orthorhombic cobalt monoboride in Pnma, #62
functional: PBEsol
density of states N(E) averaged over approximately EF ± 0.2 eV: 0.193 states/eV per atom

monoclinic CoNiGeSi in Pm, #6
functional: r2SCAN
density of states N(E) averaged over approximately EF ± 0.2 eV: 0.315 states/eV per atom

hexagonal TiMoS₂Te₂ in P6̄m2, #187, +1.5% biaxial strain in the (0001) plane
functional: r²SCAN+rVV10
density of states N(E) averaged over approximately EF ± 0.2 eV: 0.573 states/eV per atom
degree of spin polarisation around EF: 43.25 %
largest local magnetic moment (spin contribution): 0.177 Bohr magnetons

rhombohedral CaAuAl₄Ge₂ in R3̄m, #166
functional: AM05
density of states N(E) averaged over approximately EF ± 0.2 eV: 0.168 states/eV per atom

orthorhombic NbNiSi₃ in Cmmm, #65
functional: HSE06
density of states N(E) averaged over approximately EF ± 0.2 eV: 0.403 states/eV per atom

tetragonal Sr₂Pd₄As₃Pb in P4̄m2, #115, -1.5% biaxial strain in the (110) plane
functional: PBEsol
density of states N(E) averaged over approximately EF ± 0.2 eV: 0.542 states/eV per atom
direction-averaged in-plane stress σip (positive for tension): -1.714 GPa

cubic MgHfNi₄ in F4̄3m, #216, -2.4% biaxial strain in the (001) plane
functional: OFR2
density of states N(E) averaged over approximately EF ± 0.2 eV: 0.660 states/eV per atom
strain energy Es: 12.31 meV per atom
direction-averaged in-plane stress σip (positive for tension): -6.538 GPa

Ba3ZnAlSn2 in Imm2
functional: BEEF-vdW
density of states N(E) averaged over approximately EF ± 0.2 eV: 0.608 states/eV per atom

rhombohedral Li₆Si in R3̄m, #166
functional: HSEsol
density of states N(E) averaged over approximately EF ± 0.2 eV: 0.199 states/eV per atom

tetragonal Ta₃Sb₄ in I4/mmm, #139
functional: r2SCAN
density of states N(E) averaged over approximately EF ± 0.2 eV: 0.425 states/eV per atom

tetragonal WRu₈ in I4/mmm, #139, +3% shear strain between [001] and [110]
functional: r2SCAN
density of states N(E) averaged over approximately EF ± 0.2 eV: 1.050 states/eV per atom
strain energy Es: 9.078 meV per atom
shear stress: 7.045 GPa

rhombohedral PdAlSn in R3m, #160
functional: LDA
density of states N(E) averaged over approximately EF ± 0.2 eV: 0.408 states/eV per atom
mean magnitude of the group velocity on the Fermi surface: 7.069 10⁵ m/s

BaEr2CuO5 in Immm
functional: PBEsol
remark: doubtful
density of states N(E) averaged over approximately EF ± 0.2 eV: 0.451 states/eV per atom
degree of spin polarisation around EF: -74.62 %

trigonal Sn₂VSe₄Te₂ in P3m1, #156
functional: LDA
density of states N(E) averaged over approximately EF ± 0.2 eV: 0.689 states/eV per atom

hexagonal PuAl₂ in P6/mmm, #191
functional: rMS-RPBEl
remark: not the ground state
density of states N(E) averaged over approximately EF ± 0.2 eV: 1.482 states/eV per atom
mean magnitude of the group velocity on the Fermi surface: 1.955 10⁵ m/s
degree of spin polarisation around EF: 57.83 %
largest local magnetic moment (spin contribution): 5.274 Bohr magnetons

tetragonal ZrCoGe₂ in P4/nmm, #129
functional: SCAN+rVV10
density of states N(E) averaged over approximately EF ± 0.2 eV: 0.443 states/eV per atom